According to PET-OMat-S (machine-learned potential), CuGeBi (space group P3m1) has a bulk modulus B of 46 GPa.

At the LDA level, ZrInSi2 (space group P4/mmm) (lattice fixed to that of ZrInAl2) shows a density of states within about 0.2 eV of the Fermi energy of 0.537 states/eV per atom.

According to SevenNet-l3i5 (machine-learned potential), LuCuSnS3 (space group P2_1/m) has a bulk modulus B of 41 GPa.

At the r2SCAN level, Mg2AuRh (space group P4/mmm) shows a theoretical density of 9.135 g/cm^3, an average nearest-neighbour interatomic distance of 2.748 Å, a lattice parameter a of 4.307 Å, a length of lattice vector c of 3.415 Å and a mean distance d_avg of the 8 nearest atoms from the Rh site of 2.748 Å.

According to rVV10, ordered PtS0.6SeTe0.4 (space group P3m1) (-3% (0001) biaxial strain, out-of-plane dimension fixed) has a minimum optical phonon frequency ω_min at the Γ point (imaginary modes negative) of 16.47 1/cm.

According to optB88-vdW, MgPtPdSn (space group Pmmm) has a computed E_gap of 0.0 eV.

At the r²SCAN-L level, Pd4Ni (space group I4/mmm) (under uniaxial strain of -1% in the [110] direction) shows a net magnetization of 0.4 Bohr magnetons per atom.

According to HSE06, RbLiSnCl6 (space group P312) (+1.6% (0001) biaxial strain, out-of-plane dimension fixed) has a computed E_gap of 4.4 eV.

At the PBEsol level, Ag3AlB8 (space group P6/mmm) shows a density of states within about 0.4 eV of the Fermi energy of 0.235 states/eV per atom.

At the r²SCAN+D3(BJ) level, BaSr4N2Se2 (space group C2/m) (lattice fixed to that of BaSr4N2S2) shows a minimum optical phonon frequency ω_min at the Γ point (imaginary modes negative) of 36.66 1/cm.

At the LDA level, BaMgSe2 (space group Pmmn) shows a V/N of 27 A^3/atom.

At the PET-OMat-S (machine-learned potential) level, Sc2InN3 (space group Immm) (remark: without LO-TO splitting) shows a highest optical phonon frequency at Γ of 533 1/cm.